Calculated properties

| Formula | Case | Method | Remark | Defect transition level (+2/+1) above E<sub>V</sub> of Si<sub>0.25</sub>Ge<sub>0.75</sub> [eV] | Defect transition level (+2/0) above E<sub>V</sub> of Si<sub>0.25</sub>Ge<sub>0.75</sub> [eV] | Defect transition level (+1/0) above E<sub>V</sub> of Si<sub>0.25</sub>Ge<sub>0.75</sub> [eV] |
|---|---|---|---|---|---|---|
| Ge dangling bond (backed by two Si and one Ge) with added OH near the interface of SiO2 on relaxed Si0.25Ge0.75(001) | 0.9 Å deep in Si<sub>0.25</sub>Ge<sub>0.75</sub>, measured from interface 1 | HISS | one site in one model; one charge is only metastable; a lower structure may be missing; the passivant also bonds to other atoms; its rebonding leaves an atom further out short of a bond; the same calculation in HSE06 missed its lab check | -0.28 | -0.41 | -0.53 |